Computed values

GGA-PBEsol predicts that ZrRuPtSi2 (I-4m2) (constrained to the ZrRuNiSi2 lattice) has a mean density of states in a window of roughly ±0.2 eV centred on EF of 0.345 states/eV per atom.